Calculated properties

compound	symmetry	case	functional	remark	result
Ba2SrWO6	C2/m	-	r²SCAN+D3(BJ)	without LO-TO splitting	highest optical phonon frequency at Γ 820 cm⁻¹
KNaCd2Bi2	P4mm	-	HISS+SOC	-	computed bandgap 0.00 eV
3R-WS2	R3m	-0.8% uniaxial strain along [1-100]	r²SCAN+D3(BJ)	-	frequency of the lowest Γ-point optical mode (negative values denote imaginary frequencies) 300.2 cm⁻¹
Ba2HgS2Br2	C2/m	-	HISS+SOC	-	m_e* 0.51 m_e